DFT results

HISS predicts that V on Si's site near the interface of nitrided SiO2 on the polar faces of 4H-SiC (3.1 Å into the 4H-SiC from interface 1, the Si face, (0001), of 4H-SiC against nitrided SiO2) (remark: one site in one model; shallow levels aren't counted) has a lowest-formation-energy charge state with the Fermi level at the valence band edge of 4H-SiC of 1 e and an equilibrium charge state at E_F = E_C in 4H-SiC of -1 e.